the aqueous oxidation of the Si-H bond of SiH3-H by H2O2 with HF, 3 further explicit waters, etchant at 1 mol/L, its parts already together, one-step oxidation / r2SCAN-D4/SMD//B3LYP-D4 (remark: this method missed its lab check) / ΔG‡ at 25 °C (maximum rise in G from the reactants or any prior minimum): 98.9 kJ mol⁻¹ / lg(k/s⁻¹) per bond from Eyring theory at 25 °C and c(preassociated etchant) = 1 mol/L: -4.5
amorphous In-Ga-Zn oxide (In:Ga:Zn = 3:2:1), O atom (bonded to 3 In and 1 Ga; 2.99 Å from the defect) (the higher in coupling of 2 such) at an O vacancy (charge 0; the missing O was bonded to 3 In and 1 Ga; nearest metals In at 1.9 Å, In at 2.1 Å, In at 2.4 Å, Ga at 2.4 Å and Ga at 3.7 Å) / LAK on r2SCAN geometries (remark: such values missed their lab check; a learned potential made the glass; it may ionize in a larger cell) / ¹⁷O quadrupole coupling C_Q (eQV_zz/h): 2.79 MHz
3C-SiC, Ag-on-Si substitution, 3C polytype, charge -1, spin 1, about C3v symmetry, nucleus: Si with 4 C at 1.82 to 1.89 Å, 1.82 Å from the atom with the most spin, mean of 3 alike / HSE06 (remark: the isotropic part lacks core polarization) / smallest-magnitude principal value of the ²⁹Si hyperfine tensor: 9.87 MHz / median-magnitude eigenvalue of A(²⁹Si): 9.91 MHz / ²⁹Si A-tensor eigenvalue of greatest magnitude: 10.4 MHz
Si substituting for Mo at the coincidence interface of tetragonal MoSi2(110) with Si-terminated 3C-SiC(111), one antisite atom per 0.71 nm², matched at 4:9 surface cells, rotated by 0.1°, SiC strained by -2% and -2.3% / RPBE (remark: not checked against measurements; an idealized interface, with no sites tried inside the SiC) / segregation energy at the most stable site, relative to a substitutional site in bulk MoSi2 (negative = favorable segregation): -3.02 eV